First-principles data

DFT-HSE06 gives monoclinic (P21/c) ZrO2 with Zn on 6.25% of the cation sites and W on 6.25% of the cation sites (stress-free, one quasi-random Zr28Zn2W2O64 cell) (remark: not checked against measurements) a smallest pseudocubic lattice constant of 5.134 Å, a median of the three pseudocubic lattice parameters of 5.174 Å and a longest pseudocubic lattice constant of 5.314 Å. r²SCAN+rVV10 gives a single hafnium adatom at the B-type step edge, with its triangular microfacet, on copper (111) (remark: the adatom is metastable, as it's lower once it enters or rearranges the surface) a dNN(Cu) at the step foot of 2.53 Å, a qB at the foot of the step of 1.30 e and a Hirshfeld local magnetic moment magnitude at the bottom of the step of 0.00 Bohr magnetons. rev-vdW-DF2//r²SCAN+rVV10 predicts that a neutral Zn atom on In's site in clean InN(0001)-(2×2) with In adatoms (1.30 nm² supercell) (remark: r2SCAN+rVV10 missed its lab check; the polar slab has an unscreened field; the reference's carrier lies at the surface, so it depends on that one's depth) has a segregation energy to the adatom position, referenced to the fifth layer (negative if favorable) of -0.16 eV. ωB97M-V//ωB97X-D3(BJ) predicts that the gas-phase ligand exchange Ni(EtCp)2 + Al(CH3)3 → Ni(EtCp)(CH3) + Al(EtCp)(CH3)2 (remark: not checked against measurements) has a ΔH of reaction at 298 K of 106.9 kJ mol⁻¹, a ΔrG(100 °C, 1 bar) of 99.7 kJ mol⁻¹, a ΔrG(200 °C, 1 bar) of 97.3 kJ mol⁻¹, a ΔrG(300 °C, 1 bar) of 94.9 kJ mol⁻¹ and a ΔrG(400 °C, 1 bar) of 92.5 kJ mol⁻¹. HISS gives N at the O site near the Al₀.₂₅Ga₀.₇₅N(0001) interface with Al₂O₃ on top (a-Al₂O₃/Al₀.₂₅Ga₀.₇₅N(0001̄) N-face, interface 2, 1.7 Å into the a-Al₂O₃, site bonded to 3 Al) (remark: one site in one model; the defect moves or rebonds away from this site; the same calculation in HSE06 missed its lab check) a defect transition level (0/-1) above EV of Al₀.₂₅Ga₀.₇₅N of 1.84 eV. PBEsol + harmonic transition-state theory on rescaled r²SCAN geometries and vibrations gives N migration by the interstitial mechanism in TiSi2 [Cmcm] (in the fastest direction, along [001]) (remark: not checked against measurements; an unconverged hop may be higher) a common logarithm of the diffusion constant in m² s⁻¹ at 100 °C of -20.5, a common logarithm of the diffusion constant in m² s⁻¹ at 400 °C of -14.0, a common logarithm of the diffusion constant in m² s⁻¹ at 800 °C of -11.0, an effective activation energy of diffusivity, −kB d(ln D)/d(1/T), at 400 °C of 1.08 eV and a base-10 logarithm of the Arrhenius prefactor for diffusion in m²/s at 400 °C of -5.9. TASK predicts that a C dangling bond (backed by three Si) with added F near the interface of SiO2 on 4H-SiC(11-20) (0.9 Å into the 4H-SiC from interface 2) (remark: one site in one model; shallow levels aren't counted; a lower structure may be missing; the passivant doesn't stay bonded at the defect; the defect moves or rebonds away from this site; its rebonding leaves an atom further out short of a bond; its depth differs with its charge) has a lowest-formation-energy charge state with the Fermi level at the valence band edge of 4H-SiC of 0.00 e and a most stable charge state when EF lies at the CBM of 4H-SiC of -2 e. ωB97M-V//r²SCAN+rVV10 predicts that the reaction ZrBr4* → Zr vacancy + ZrBr4(g) at a top Zr atom (originally bonded to 6 F; already out on the surface, 6.4 Å from its lattice site) on m-ZrO₂(1̄11) fluorinated to 18.0 F per nm² (rebuilt surface structure, A_cell = 1.33 nm²) (remark: not checked against measurements; a state may be metastable; the surface has many rebuilt forms, and lower ones may exist; the surface is metastable, as it has a lower form) has an energy cost of releasing the etch product from the surface into the gas phase of 2.31 eV.